Computed values

Crystal; Space group; Functional; Remark; Formation energy [eV per atom]
Ag2Zn2F7; No. 12; SevenNet-l3i5 (machine-learned potential); doubtful: it relaxed to a cell whose proportions differ from the given one's by over 8%; -1.7